We ran Boltzmann equation in r²SCAN+rVV10 on ZnBe3Te4 in I-42m (temperature: 300) and found that its direction-averaged lattice contribution to the thermal conductivity at room temperature from Boltzmann transport theory at the r2SCAN level is 22.92 W/(m K), its lowest principal lattice thermal conductivity at room temperature from the phonon Boltzmann equation with r2SCAN force constants is 21.24 W/(m K), its lattice thermal conductivity anisotropy ratio κ_max/κ_min at room temperature (BTE, r2SCAN) is 1.12 and its mode-averaged phonon linewidth normalized by frequency at room temperature in r2SCAN with van der Waals corrections is 0.4 %. We ran r2SCAN on ilmenite-type cadmium metastannate and found that its mean atomic volume is 13.0 Å^3/atom. We ran HSE06 on C-type lutetium disilicate and found that its static dielectric constant is 8.3. When Gd2O2Te in I4/mmm is calculated with HSE06, on the structure from r²SCAN, the electronic contribution to the dielectric constant is 6.26. When spinel Co3Se4 in Fd-3m is calculated with r²SCAN+rVV10 (remark: the magnetic order is undecided), the magnetic moment is 0.00 μB per atom. When NaCl-type barium polonide is calculated with r²SCAN+rVV10, the formation energy is -1.87 eV per atom. We ran r2SCAN on Sr3Ru2O7 in I4/mmm and found that its B_0 is 156 GPa. When InSb4Se7 in P-3m1 is calculated with Meep, on r²SCAN+rVV10, the wire-grid extinction ratio (ER) at λ = 248 nm is 18.4 dB and the transmission of the wire grid at 248 nm is 48 %.